According to r2SCAN+rVV10, a surface Ti atom (bonded to 5 N, and to C of the adsorbate; level with the adsorbate-free surface's top heavy atom; one of 2 alike) beside intact adsorbed thiophene on bare, unpassivated (100) TiN (coverage = 0.86/nm2) has a shortest bond length Ti-N of 2.12 Å, a longest bond length Ti-N of 2.18 Å and a bond length Ti-C (to the adsorbate) of 2.27 Å.